Q: What does ωB97X-D3(BJ) give for the pre-reaction complex of the gas-phase protolysis InCl3 + (CH3)3CNH2 → In((CH3)3CNH)Cl2 + HCl (total electron spin 0)?
A: The H-Cl distance (bond that the reaction forms) is 3.03 Å and the H-Cl Mayer bond order (bond that the reaction forms) is 0.00.

Task: estimate the ωB97X-D3(BJ) result for the saddle point of the gas-phase protolysis reaction MoOCl3 + (CH3)3CNH2 → MoO((CH3)3CNH)Cl2 + HCl (doublet reaction channel).
Answer: H-Cl distance (forming bond) 1.36 Å and H-Cl Mayer bond order (forming bond) 0.79

Q: What does ωB97X-D3(BJ) give for the gas-phase reaction W(NH2)Cl4 + NH3 → W(NH2)2Cl3 + HCl?
A: The H-Cl distance (new bond in the second product) is 1.28 Å and the H-Cl Mayer bond order (new bond in the second product) is 0.99.

Q: What does ωB97X-D3(BJ) give for the reactant complex of the gas-phase protolysis Ni(tmeda)Cl2 + (CH3)2NNH2 → Ni(CH3N(CH3)NH)(tmeda)Cl + HCl (triplet; tmeda: tetramethylethylenediamine)?
A: The H-Cl distance (bond that the reaction forms) is 2.27 Å and the H-Cl Mayer bond order (bond that the reaction forms) is 0.09.

Q: What does ωB97X-D3(BJ) give for the reactant complex of the gas-phase protolysis TaCl4F + HF → TaCl3F2 + HCl (singlet)?
A: The H-Cl distance (bond that the reaction forms) is 2.34 Å and the H-Cl Mayer bond order (bond that the reaction forms) is 0.05.

Task: estimate the ωB97X-D3(BJ) result for the pre-reactive complex for the protonolysis reaction Ta(CH3)3Cl2 + CH3CH2OH → Ta(CH3CH2O)(CH3)3Cl + HCl in the gas phase (total electron spin 0).
Answer: H-Cl distance (bond that the reaction forms) 3.27 Å and H-Cl Mayer bond order (bond that the reaction forms) 0.00

Task: estimate the ωB97X-D3(BJ) result for the initial complex formed by ReCl5 and SiHCl3 en route to Re(SiCl3)Cl4 and HCl via gas-phase silylation (triplet state).
Answer: H-Cl distance (bond that the reaction forms) 3.06 Å and H-Cl Mayer bond order (bond that the reaction forms) 0.00

Q: What does ωB97X-D3(BJ) give for the first-order saddle point on the gas-phase protolysis pathway from Sn(CH3O)2Cl2 + CH3OH to Sn(CH3O)3Cl + HCl (on the S = 0 spin surface)?
A: The H-Cl distance (forming bond) is 1.43 Å and the H-Cl Mayer bond order (forming bond) is 0.69.